First-principles data

| Compound | Symmetry | System | Method | Remark | ⁹¹Zr hyperfine interaction tensor eigenvalue closest to zero [MHz] | ⁹¹Zr principal hyperfine coupling constant of intermediate magnitude [MHz] | Largest-magnitude principal value of the ⁹¹Zr hyperfine tensor [MHz] |
|---|---|---|---|---|---|---|---|
| monoclinic zirconia | P21/c | hydrogen–hydrogen complex (H_i–H_i), charge +1, spin 1/2, about C1 symmetry, nucleus: Zr with 7 O at 2.05 to 2.29 Å, 3.32 Å from the atom with the most spin | HSE06 | hardly checked against measurements for such a metal; this charge is never the stable one; much of the isotropic part may be the PAW potential's error; the isotropic part is numerically unsure by about 3 MHz; the orbital term is left out, and may be large; the isotropic part lacks core polarization | 6.14 | 9.34 | 11.2 |